Calculated properties

Compound, Symmetry, Case, Method, Remark, Result
SiMe2(NMe2)2 adsorbed on bare α-MoO3(010), -, "non-dissociative adsorption, θ = 0.77 nm⁻²", rev-vdW-DF2//r²SCAN+rVV10, "not checked against measurements; the gap nearly closes, so it's sensitive to the cell and method; at best metastable, as a reacted form is lower in r2SCAN+rVV10", E_ads (negative for stable adsorption) -1.02 eV
"InGaZnO4 (amorphous, quench rate = 270 K/ps)", -, "O atom (neighbours Ga at 1.79 Å (which has 4 O), Ga at 1.82 Å (4 O), In at 2.55 Å (4 O); 2.3 Å from the defect) at an O vacancy (charge 0; the missing O was bonded to 2 In and 1 Ga; nearest metals In at 1.0 Å, In at 2.2 Å, Ga at 2.9 Å, Ga at 3.4 Å and Zn at 3.7 Å), broadened by 1 eV, energy scale aligned to the experimental peak of ZnO", LAK with a full core hole on r²SCAN geometries, such values missed their lab check; a learned potential made the glass; the structure isn't a minimum in HSE06, "E_onset (O K-edge, σ = 0.25 Mb) 531.67 eV; O K-edge XAS centroid (528–548 eV) 538.41 eV; position of the 1st of 3 absorption peaks at the O K edge 534.4 eV; position of the 2nd of 3 oxygen K-edge absorption peaks 540.4 eV; oxygen K-edge NEXAFS peak position (3rd peak out of 3) 543.2 eV"
gas-phase CHBr fragmenting into CBr and atomic hydrogen, -, -, r²SCAN-D4//ωB97X-D3(BJ), not checked against measurements; a ground state's spin is unsure, energy required to break the bond at T = 0 K 3.41 eV
Si3N4 on the polar faces of GaN, -, Si atom (bonded to 3 N at 1.73 to 2.10 Å and 1 Ga at 2.52 Å; 2.5 Å from the defect's centre; 1.7 Å into the amorphous Si3N4 from the interface at the Ga face (0001) of GaN) at a Ga dangling bond (backed by three N) (charge -1; 0.5 Å into the GaN from the interface at the Ga face (0001) of GaN) in a stack, r²SCAN ΔSCF on HSE06 geometries, atoms' shifts narrowly missed their lab check; one small model of the interface; the defect has rebonded away from its first site; the frozen core made Si's shifts 12% too large in test molecules, defect-induced shift in the Si 2p binding energy of the same atom -1.46 eV
step in which adsorbed CH2C(O)O and adsorbed O react to give adsorbed CHC(O)O and adsorbed OH on Mo(321), -, -, RPBE//rev-vdW-DF2, -, activation barrier with respect to the separately adsorbed reactants 1.30 eV
amorphous In-Zn-O with In:Zn = 1:3, -, "O vacancy (charge +1; the missing O was bonded to 1 In and 3 Zn; nearest metals Zn at 2.0 Å, Zn at 2.2 Å, In at 2.4 Å, Zn at 2.8 Å and Zn at 3.4 Å)", DFT-HSE06, not checked against measurements; a learned potential made the glass; it may ionize in a larger cell, energy above the average of the two neighbouring charge states (positive values indicate a form that is never stable) 1.15 eV
"bare, unpassivated (110) NiAl", -, "F atom (in C4F4; bonded to C; F-C 1.37 Å; one of 2 alike) of reacted hexafluorobutadiene (split into 2 × F (on Al) and C4F4 (on Al and Ni)), areal coverage of 1.08 per square nanometer", PBEsol ΔSCF on r²SCAN+rVV10 geometries, not checked against measurements; other products may be lower, "F 1s CLS w.r.t. C-bound F in C4F6(g) (heavy-neighbour distance 1.31 Å, adsorbate-free surface WF added) -4.26 eV"
A15 Mo3Ga, No. 223, r2SCAN-relaxed structure, LAK, -, "ballistic-limit conductance per cross-sectional area, current crossing the (001) plane 0.620 ×10¹⁵ S/m²; ballistic-limit conductance per cross-sectional area, current crossing the (110) plane 0.551 ×10¹⁵ S/m²; ballistic-limit conductance per cross-sectional area, current crossing the (111) plane 0.554 ×10¹⁵ S/m²"
"free-standing ZrO2 slab (parent phase: tetragonal P42/nmc, orientation: (110), cation layers: 8)", -, "hkl relative to a 3.6 Å × 3.6 Å × 5.2 Å cell, unpassivated", PBEsol on r²SCAN+rVV10 geometries, not checked against measurements; it may have no barrier to the lower form; only metastable, γ_surf (mean of both faces) 1.74 J m⁻²; energy difference E − E_m (m: bulk monoclinic P21/c phase) 437.7 meV per cation; abs(E_vac(top face) − E_vac(bottom face)) 0.02 eV
"F adsorbed on clean InP(110), coverage 12.2 nm⁻²", -, "reaction F(g) → F(surface), simulation cell with a 1.47 nm² cross-section parallel to the surface", rev-vdW-DF2//r²SCAN+rVV10, "r2SCAN+rVV10 missed its lab check on metals; a rebuilt layer, which a real surface needn't reach", mean ΔE_rxn from zero up to this coverage -4.46 eV
reaction cyclo[CCHCHCHCH]* → CHCHCHCHC* on Si-terminated ZrSi2(021) (axes c < a < b), -, -, rev-vdW-DF2, this method missed its lab check, "forward barrier E_a,fwd, referenced to the adsorbed reactant 0.97 eV"
cubic RhAl, No. 221, "freestanding 0.63-nm-thick (110)-oriented thin film, slab of 3 atomic layers, ordered F adlayer (8 atoms/nm²) on the top surface, 300 K, transport along [001], projected onto atomic spheres", DFT-r2SCAN, -, fraction of the ballistic conductance carried by the adsorbed F atoms 2.5 %; proportion of the total ballistic conductance G_bal on the Al and Rh atoms of plane 1 from the top 40.2 %; proportion of the total ballistic conductance G_bal on the Al and Rh atoms of plane 2 from the top 27.0 %; proportion of the total ballistic conductance G_bal on the Al and Rh atoms of plane 3 from the top 30.3 %
In substituting for Hf near the a-HfO2/a-InGaZn4O7 interface, -, "5-coordinated site (all O) in amorphous HfO2, 0.7 Å away from interface 1", DFT-HSE06, one site in one model, "net spin moment, q = -1 0.00 μB; In–O bond length, the shortest bond of the In atom, in charge state -1 1.996 Å; atomic charge of In in the intrinsic atomic orbital basis, charge state -1 1.11 e"
diamond cubic Si, Fd-3m, "vacancy of Si next to interstitial F, charge -1, spin 1, about C3v symmetry, nucleus: F with 1 Si at 1.63 Å, part of the defect, 2.82 Å from the atom with the most spin", PBEsol on HSE06 geometries, "rough, as it's sensitive to the k-mesh; in a test radical the isotropic part was over 25% off the all-electron value", Fermi contact hyperfine constant for ¹⁹F -1.30 MHz; ¹⁹F axial hyperfine parameter (A∥ − a_iso)/2 -3.67 MHz
(110)-oriented rutile TiO2 whose chlorinated surface holds 2.6 terminal and 2.6 bridging Cl ligands per square nanometre, -, "etch step *TiCl + *O + HF(g) + HF(g) → *TiCl-F + *O-H + HF(g) (HF splitting its H-F bond over TiCl and O, with a second HF as the proton's relay), simulation cell with a 1.15 nm² cross-section parallel to the surface", r²SCAN+rVV10, not checked against measurements; includes the strain of a crowded layer; sensitive to the slab's thickness, ΔE_co-ads of the two molecules prior to reaction (negative means binding) -1.46 eV
amorphous SiOCN with 11% H (modelled as Si40O40N18C10H14), -, "reaction Si-N + H2 → Si-H + H-N of one molecule with one Si-N bond, at one 1.75 Å bond picked for a low product, with the attacked Si bonded to 2 O and 2 N, and the leaving N to 3 Si at angles of 125° and 126° to the bond, with the molecule beside it, before it reacts", r²SCAN+rVV10, the glass is a bond-switching model, atoms-in-molecules (AIM) charge on the Si undergoing attack 3.18 e; atoms-in-molecules (AIM) net charge of the leaving nitrogen -2.29 e; Bader effective charge of the attacking H atom from the molecule 0.02 e; partial charge (Bader) on the transferred H -0.02 e
monoclinic HfZrO4, No. 7, "hydrogen in an interstitial position neighboring a fluorine-on-oxygen substitution (H_i–F_O), polar orthorhombic phase, Hf and Zr in alternate (001) planes, charge -1, spin 1/2, on the O site with 1 Hf and 2 Zr at a mean 2.11 Å, about C1 symmetry, nucleus: O with 2 Hf at 2.04 to 2.08 Å, 1 Zr at 2.17 Å and 1 H at 2.32 Å, 3.38 Å from the atom with the most spin", r²SCAN on HSE06 geometries, this charge is never the stable one; in a test radical the isotropic part was over 25% off the all-electron value, Fermi contact hyperfine coupling a_iso of ¹⁷O -15.3 MHz; anisotropic part b of the ¹⁷O hyperfine interaction (A∥ = a_iso + 2b) -4.94 MHz
Mo(OH) adsorbed on Si-terminated hexagonal MoSi2(10-11), -, -, rev-vdW-DF2, -, Bader charge on the adsorbate (net) 0.09 e; ΔΦ_ads at an area of 1.07 nm² per adsorbate -0.25 eV; highest-frequency harmonic mode of the adsorbate 3677 cm^-1
4H-SiC, P63mc, "interstitial C, 4H polytype, charge 0, spin 1, about Cs symmetry", DFT-HSE06, -, summed spin population Σρ(C) 1.62 electrons; summed spin population Σρ(Si) 0.38 electrons
P21/m AuAl(010) with one adsorbed F atom per cell, -, "160 Å² surface cell, cell with β = 92°", LAK + Boltzmann transport, the same calculation in r2SCAN missed its lab check on pure metals; a wider cell would probably scatter more, "non-specularity 1 − p of electron scattering (0 if specular) 0.295; excess resistivity × film thickness per surface, thick-film limit, mean over current directions 6.02 μΩ cm nm; surface-scattering contribution to the resistivity–thickness product per surface, thick-film limit, current along [100] 8.41 μΩ cm nm; added resistivity times thickness per surface of a thick film (current perpendicular to [100]) 3.65 μΩ cm nm; effective diffuse-scattering area per defect 9.8 Å²; Δ(ρd) at 1 defect/nm², relative to the clean surface 2.00 μΩ cm nm"
an isolated pair of neutral K and Au atoms, -, "lowest electronic state found, classical scattering by the repulsive part of the potential, by centre-of-mass energy", scalar-relativistic CCSD(T), not checked against measurements, momentum-transfer cross section at 100 eV 4.43 Å²; momentum-transfer cross section at 300 eV 2.76 Å²; momentum-transfer cross section at 1000 eV 1.52 Å²
methylated a-SiO2 (SiOCH model) with 2.8 Si-CH3 and 1.4 OH per nm², -, "reaction C3H9Si* + H2 → C3H10Si + H* at a full inhibitor layer of (diethylamino)trimethylsilane (bound by SiMe3(NEt2) + H* → SiC3H9* + C4H11N; 0.7 per nm²), 1.45 nm² supercell, gas pressure 10 Pa", transition-state theory on optB88-vdW//r²SCAN+rVV10, r2SCAN+rVV10 missed its lab check on layers' densities and losses; one patch of a glass that a learned potential made; the slab may have a lower form, "Arrhenius activation energy of the surface reaction starting from the adsorbed state at 250 °C 2.61 eV; lg(k/s⁻¹) for the reaction starting from the adsorbed state, 250 °C -14.7; lg(k_rev/s⁻¹), T = 250 °C -3.0; −k_B d ln k_des/d(1/T) of the gaseous product at 250 °C 0.52 eV; log10 of the rate coefficient for desorption of the gaseous product in s⁻¹ at 250 °C 10.7; log10 γ (γ = reaction probability per collision) at 250 °C -27.2"
single Cu atom on freestanding 1H-phase WS2 monolayer with two S vacancies on opposite faces at nearest sites, -, -, r²SCAN+rVV10, this method missed its lab check, "E_ads at the most favorable site, referenced to the isolated atom, positive for binding 2.93 eV; transition-state energy for penetration relative to the free atom 0.50 eV; energy relative to bulk Cu at its deepest site 1.21 eV; E_f of the penetration transition state (μ_Cu = bulk Cu) 4.64 eV; relative energy of the deepest site (zero: adatom on pristine sheet) -1.48 eV; E_TS for penetration vs. adatom on the pristine sheet 1.95 eV"
fcc Rh(111) roughened by a compact island of about half a monolayer of its own atoms, -, surface unit cell of area 100 Å², r²SCAN + Boltzmann transport, this method missed its lab check, "non-specularity 1 − p of electron scattering (0 if specular) 0.877; surface-scattering contribution to the resistivity–thickness product per surface, thick-film limit 4.55 μΩ cm nm"
first transition state in the aqueous cleavage of the Si-Si bond of Si(SiH3)2(OH)-SiH3 (a cluster model of silicon) by NH2O⁻, -, "3 further explicit waters, etchant at 1 mol/L, associative path; at this point: Si-O forms and H transfer", ωB97M-V/SMD//B3LYP-D4, -, Si–Si(leaving group) Wiberg bond index 0.94; net atomic charge of the silicon centre from intrinsic atomic orbitals 0.60 e; IAO atomic charge on the departing Si atom 0.35 e; forming-bond Si–O Wiberg index 0.18
the aqueous reaction H2O + H6O10Si6 (SMILES O[Si]12O[SiH]3O[SiH]4O[SiH](O3)O[SiH](O[SiH](O4)O1)O2) → H8O11Si6 (SMILES O[SiH]1O[SiH]2O[SiH](O1)O[SiH]1O[SiH](O2)O[Si](O)(O)O1), -, "undissociated molecules at 1 mol/L in pure water, no explicit solvent", r²SCAN-D4/SMD//B3LYP-D4, checked against only a few measurements, ΔG of reaction (25 °C) 8.2 kJ mol⁻¹
quartz-type GeO2, -, "vacancy on the oxygen sublattice (V_O), charge 0, atom: O with 2 Ge at 1.75 to 1.77 Å, 2.9 Å from the defect", PBEsol ΔSCF on r²SCAN geometries, such values missed their lab check, O 1s binding energy shift with respect to the pristine bulk -0.33 eV
β-Si3N4(0001) with 6.0 NH2 and 6.0 NH per nm², -, "band of the symmetric C-H stretch of CH2 bonded to C and Si (one mode per cell) at the reacting site after the step N-H* + Si(nPr)Cl3 → N-Si(nPr)Cl2* + HCl, 1.5 nm² cell", r²SCAN+rVV10, such values missed their lab check in r2SCAN+rVV10; the product may have lower forms, ω_harm 2989 cm^-1; band position with Morse anharmonic correction 2859 cm^-1; harmonic frequency of the deuterated isotopologue (D replacing H) 2175 cm^-1
the reaction CH3N(CH)CH3* → CH3N(C)CH3* + H* on Al/Co-terminated CoAl(110), -, -, RPBE//rev-vdW-DF2, the saddle is mainly another motion than the bond's breaking, "forward barrier E_a,fwd, referenced to the adsorbed reactant 0.17 eV"
gas-phase dissociative electron attachment e⁻ + Htriaz → (CH3)2CHNNNH + iPr⁻, -, "parent molecule: 1,3-diisopropyltriazene", B2GP-PLYP-D3(BJ)//ωB97X-D3(BJ), not checked against measurements, thermochemical reaction threshold ΔE(0 K) 3.64 eV
gaseous InMe(SMe)⁺, -, "singlet, cation of: (methanethiolato)(methyl)indium", ωB97X-D3(BJ), -, ZPE 2.060 eV
amorphous HfO2 with 6.7 OH/nm², -, "reaction O-H* + HfI4 → O-HfI3* + HI at a full inhibitor layer of bis(dimethylamino)dimethylsilane (bound by SiMe2(NMe2)2 + H* → SiC4H12N* + C2H7N; 1.7 per nm²), less one molecule per cell,, cell footprint 1.19 nm²", optB88-vdW//r²SCAN+rVV10, not checked against measurements; one patch of a glass that a learned potential made; other bonds change too, reaction energy from the separated reactants to the adsorbed products -2.14 eV; net reaction energy with reactants and products at infinite separation -1.54 eV